{"formula": "TaMoGa", "sg": "I4mm, no. 107", "xc": "DFT-PBEsol", "elastic constant C13 [GPa]": 135.4, "elastic constant C33 [GPa]": 357.1, "elastic constant C44 [GPa]": 100.2, "free-carrier plasma energy averaged over all directions [eV]": 3.133, "ωp (basal plane) [eV]": 2.875, "Drude plasma frequency for light polarized along c [eV]": 3.595}
{"formula": "Ca2GaAl", "sg": "R3m, no. 160", "xc": "r²SCAN+D3(BJ)", "elastic constant C13 [GPa]": 13.73, "elastic constant C33 [GPa]": 32.67, "elastic constant C44 [GPa]": 12.08, "Hill-averaged Poisson ratio": 0.221}
{"formula": "SrIrGe2", "sg": "R-3m, no. 166", "xc": "HSE12s", "elastic constant C13 [GPa]": 48.30, "elastic constant C33 [GPa]": 93.19, "elastic constant C44 [GPa]": 44.12, "Hill-averaged Poisson ratio": 0.330, "isotropic aggregate VP [km s⁻¹]": 3.966, "vt (polycrystal) [km s⁻¹]": 1.998}
{"formula": "NbMo3", "sg": "P4/mmm", "xc": "DFT (LDA)", "elastic constant C13 [GPa]": 159.3, "elastic constant C33 [GPa]": 477.5, "elastic constant C44 [GPa]": 92.64, "Hill-averaged Poisson ratio": 0.311, "isotropic aggregate VP [km s⁻¹]": 6.401, "vt (polycrystal) [km s⁻¹]": 3.353}
{"formula": "Hf2ZrSSe5", "sg": "P3m1, no. 156", "xc": "rVV10", "elastic constant C13 [GPa]": 11.52, "elastic constant C33 [GPa]": 43.38, "elastic constant C44 [GPa]": 10.93, "Hill-averaged Poisson ratio": 0.237}
{"formula": "SrCdSn2O6", "sg": "R3, no. 146", "xc": "DFT-PBEsol", "elastic constant C13 [GPa]": 95.50, "elastic constant C33 [GPa]": 197.3, "elastic constant C44 [GPa]": 66.34, "Hill-averaged Poisson ratio": 0.299, "isotropic aggregate VP [km s⁻¹]": 5.960, "vt (polycrystal) [km s⁻¹]": 3.191}
{"formula": "stannite Ag2ZnGeS4", "xc": "DFT-PBEsol", "elastic constant C13 [GPa]": 62.78, "elastic constant C33 [GPa]": 101.9, "elastic constant C44 [GPa]": 29.25, "Hill-averaged Poisson ratio": 0.359, "isotropic aggregate VP [km s⁻¹]": 4.549, "vt (polycrystal) [km s⁻¹]": 2.133}
{"formula": "YZnPS", "sg": "R-3m", "xc": "HSE06+D3(BJ)", "elastic constant C13 [GPa]": 31.89, "elastic constant C33 [GPa]": 51.73, "elastic constant C44 [GPa]": 22.29, "Hill-averaged Poisson ratio": 0.267}
{"formula": "ScPbIO6", "sg": "P312", "xc": "HISS", "elastic constant C13 [GPa]": 57.43, "elastic constant C33 [GPa]": 106.3, "elastic constant C44 [GPa]": 37.63, "Hill-averaged Poisson ratio": 0.320, "isotropic aggregate VP [km s⁻¹]": 5.059, "vt (polycrystal) [km s⁻¹]": 2.602}
{"formula": "Sr2BaAl", "sg": "P4mm", "xc": "vdW-DF", "elastic constant C13 [GPa]": 17.08, "elastic constant C33 [GPa]": 20.22, "elastic constant C44 [GPa]": 13.85, "Hill-averaged Poisson ratio": 0.302, "isotropic aggregate VP [km s⁻¹]": 3.111, "vt (polycrystal) [km s⁻¹]": 1.658}
{"formula": "Al3As2Sb", "sg": "P3m1, no. 156", "xc": "DFT-PBEsol", "elastic constant C13 [GPa]": 34.36, "elastic constant C33 [GPa]": 127.1, "elastic constant C44 [GPa]": 30.64, "Hill-averaged Poisson ratio": 0.269, "theoretical Vickers hardness (Hv, empirical model) [GPa]": 5.288, "isotropic aggregate VP [km s⁻¹]": 5.316}
{"formula": "BeCdZn2Te4", "sg": "P-4m2", "xc": "DFT-PBEsol", "elastic constant C13 [GPa]": 39.92, "elastic constant C33 [GPa]": 72.94, "elastic constant C44 [GPa]": 28.95, "Hill-averaged Poisson ratio": 0.301, "isotropic aggregate VP [km s⁻¹]": 3.765, "vt (polycrystal) [km s⁻¹]": 2.009}
{"formula": "PdAuZn", "sg": "I4mm, no. 107", "xc": "HSE12s", "remark": "doubtful: it relaxed to a cell whose proportions differ from the given one's by over 8%", "elastic constant C13 [GPa]": 128.8, "elastic constant C33 [GPa]": 157.3, "elastic constant C44 [GPa]": 67.90, "Hill-averaged Poisson ratio": 0.394, "isotropic aggregate VP [km s⁻¹]": 3.663, "vt (polycrystal) [km s⁻¹]": 1.532}
{"formula": "MgHgZn2Se4", "sg": "I-42m, no. 121", "xc": "DFT-PBEsol", "elastic constant C13 [GPa]": 48.56, "elastic constant C33 [GPa]": 77.33, "elastic constant C44 [GPa]": 27.58, "Hill-averaged Poisson ratio": 0.340, "isotropic aggregate VP [km s⁻¹]": 3.842, "vt (polycrystal) [km s⁻¹]": 1.890}
{"formula": "RuNi2Cu", "sg": "P-6m2, no. 187", "xc": "DFT-PBEsol", "elastic constant C13 [GPa]": 151.5, "elastic constant C33 [GPa]": 378.5, "elastic constant C44 [GPa]": 77.46, "free-carrier plasma energy averaged over all directions [eV]": 5.998, "ωp (basal plane) [eV]": 6.146, "Drude plasma frequency for light polarized along c [eV]": 5.689}
{"formula": "MgNi2In", "sg": "P4/mmm", "xc": "DFT-PBEsol", "elastic constant C13 [GPa]": 114.0, "elastic constant C33 [GPa]": 138.2, "elastic constant C44 [GPa]": 85.34, "free-carrier plasma energy averaged over all directions [eV]": 6.095, "ωp (basal plane) [eV]": 5.908, "Drude plasma frequency for light polarized along c [eV]": 6.451}